Compound, System, Functional, Remark, Result
"bare tetragonal W2N(001), of the β-Mo2N type", "etch step *NH + HF(g) → F (on 1 W) + *NH-H (HF splitting its H-F bond; once the site has reacted with 1 HF), surface unit cell of 1.46 nm²", r2SCAN+rVV10, "the surface is metastable, as it has a lower form", zero-point correction to the adsorption energy before reaction 0 eV; zero-point correction to the reaction energy (from the separated reactants to the product) 0.14 eV
4H-SiC(000-1) with one H on each top C atom, "etch step (*Si)3CH + Br(g) → (*Si)3C• + HBr(g) (Br• taking H), surface unit cell of 0.98 nm²", r2SCAN+rVV10, "on the hexagonally stacked one of this polytype's two terraces; the gas has taken charge in one state, which semilocal DFT tends to put too low; without the halogen atom's spin-orbit coupling", zero-point correction to the adsorption energy before reaction -0.01 eV
bare In0.25Ga0.75N(10-10), "reaction Ga(CH3)3(g) → Ga(CH3)2* + CH3* (dissociative adsorption; Ga(CH3)2 goes to the N atom and CH3 to the Ga atom) at two bonded surface atoms (bare Ga and bare N), surface cell area 1.39 nm²", r2SCAN+rVV10, one random arrangement of the alloy, zero-point correction to the adsorption energy before reaction 0.04 eV; zero-point correction to the reaction energy (from the separated reactants to the product) 0.06 eV
"Si0.5Ge0.5(100)-(2×1), with one Cl on each dimer atom", "etch step (*Ge)2SiCl2 + Cl(g) → (*Ge)SiCl3 + *Ge• (Cl• breaking the Si-Ge back bond, from the Si side; once the site has reacted with 1 Cl2), at a site where one Si atom starts bonded to Cl at 2.03, Cl at 2.09, Ge at 2.37, Ge at 2.43 Å, 1.22 nm² cell", r2SCAN+rVV10, includes the strain of a crowded layer; one random arrangement of the alloy; without the halogen atom's spin-orbit coupling, zero-point correction to the adsorption energy before reaction 0 eV
hydroxyl-covered (0001) face of hexagonal La2O3 with an areal density of 10.0 OH nm⁻², "reaction OH* + aniline → NHPh* + H2O (surface group's replacement), surface cell area 1.20 nm²", r2SCAN+rVV10, a more strongly bound state lies off this path, zero-point correction to the adsorption energy before reaction 0.05 eV
fluorinated (111)-oriented slab of bixbyite In2O3 with 3.4 × 10¹⁴ fluorine atoms per cm², "ligand transfer F* + HCOOH → HCOO* + HF, which hands HCOO to a top In atom (originally bonded to 3 O and 3 F), surface unit cell of 1.78 nm²", r2SCAN+rVV10, the reagent may bind far more strongly at the surface's O, zero-point correction to the adsorption energy before reaction -0.02 eV
2×1-reconstructed clean Si(001), "reaction GeH3C4H9(g) → GeH2C4H9* + H* (dissociative adsorption) at facing atoms of two dimer rows (bare Si and bare Si), surface cell area 2.36 nm²", r2SCAN+rVV10, -, zero-point correction to the adsorption energy before reaction 0.00 eV; zero-point correction to the reaction energy (from the separated reactants to the product) 0.03 eV
"(2×1) Ge(100) with H on every dimer atom, one each", "etch step (*Ge)2(*GeH)GeI + I(g) → (*Ge)2GeI2 + *GeH• (I• breaking the Ge-Ge dimer bond), surface unit cell of 1.28 nm²", r2SCAN+rVV10, the radical is already chemically bound; without the halogen atom's spin-orbit coupling, zero-point correction to the adsorption energy before reaction 0 eV
(10-14) CoCl2, "ligand transfer Cl* + H(Me2amd) → Me2amd* + HCl (Me2amd = N,N'-dimethylacetamidinate), which hands Me2amd to a top Co atom (originally bonded to 5 Cl), surface unit cell of 1.49 nm²", r2SCAN+rVV10, -, zero-point correction to the adsorption energy before reaction 0.06 eV
H-covered 2×2 AlN(0001) with adsorbed N adatoms, "reaction GaCl3(g) + H* → GaCl2* + HCl(g) (exchange with a surface group; the molecule's Cl atom bonds to the surface group's H atom, and the rest of the molecule stays on the surface) at a surface N adatom, surface cell area 1.00 nm²", r2SCAN+rVV10, -, zero-point correction to the adsorption energy before reaction 0.03 eV; zero-point correction to the reaction energy (from the separated reactants to the separated products) -0.13 eV
otherwise H-saturated diamond(001)-2×1 slab, "reaction BH3(g) → BH2* + H* (dissociative adsorption) at the two atoms of one dimer (bare C and bare C), surface cell area 1.01 nm²", r2SCAN+rVV10, -, zero-point correction to the adsorption energy before reaction 0.03 eV; zero-point correction to the reaction energy (from the separated reactants to the product) 0.22 eV
(110) ZnF2 with one additional ZnF2 unit, "ligand transfer F* + TiCl4 → Cl* + TiFCl3, which hands Cl to the added Zn atom (originally bonded to 5 F), surface unit cell of 1.65 nm²", r2SCAN+rVV10, -, zero-point correction to the adsorption energy before reaction 0.02 eV
α-cristobalite SiO2(101) with 4.9 single silanols per nm², "reaction Zn-O-H* + LaCp3 → Zn-O-La(C5H5)2* + CpH (next cycle's ligand exchange; following O-H* + ZnMe2 → O-ZnMe* + CH4 and then O-ZnMe* + H2O → O-Zn(OH)* + CH4; the grafted Zn is bonded to one O and one OH of the surface), 1.63 nm² cell", r2SCAN+rVV10, includes a rearrangement of the surface; other bonds change too, zero-point correction to the adsorption energy before reaction 0.07 eV
clean GaAs(110), "reaction Ga(CH3)3(g) → Ga(CH3)2* + CH3* (dissociative adsorption; Ga(CH3)2 goes to the As atom and CH3 to the Ga atom) at two bonded surface atoms (bare Ga and bare As), 1.35 nm² cell", r2SCAN+rVV10, -, zero-point correction to the adsorption energy before reaction 0.04 eV
H-covered 2×2 GaN(0001) with adsorbed N adatoms, "reaction Mg(C5H5)2(g) + H* → MgC5H5* + C5H6(g) (exchange with a surface group; the molecule's C atom bonds to the surface group's H atom, and the rest of the molecule stays on the surface) at a surface N adatom, surface cell area 1.05 nm²", r2SCAN+rVV10, a bond of the adsorbed molecule has already changed, zero-point correction to the adsorption energy before reaction 0.00 eV
(110)-oriented GaP with a clean surface, "etch step HCl(g) → Cl (on 1 Ga) + H (on 1 P) (HCl splitting its H-Cl bond, starting over Ga and P), surface unit cell of 1.25 nm²", r2SCAN+rVV10, -, zero-point correction to the adsorption energy before reaction 0.04 eV; zero-point correction to the reaction energy (from the separated reactants to the product) 0.07 eV
hydroxylated anatase TiO2(001) with 4.7×10¹⁴ cm⁻² terminal OH groups, "reaction OH* + HCOOH → O2CH* + H2O (surface group's replacement), surface cell area 1.28 nm²", r2SCAN+rVV10, -, zero-point correction to the adsorption energy before reaction 0.04 eV; zero-point correction to the reaction energy (from the separated reactants to the separated products) -0.04 eV